First-principles data

r2SCAN meta-GGA run on HfRh8 in #139 finished: optical absorption per unit volume of a small spherical particle in water between 400 and 700 nm = 11 μm²/μm³, optical absorption per unit volume of a small spherical particle in water between 700 and 1350 nm = 2.1 μm²/μm³
r2SCAN meta-GGA run on YZn2Si2 in I4/mmm finished: optical absorption per unit volume of a small spherical particle in water between 400 and 700 nm = 15 μm²/μm³, optical absorption per unit volume of a small spherical particle in water between 700 and 1350 nm = 4.2 μm²/μm³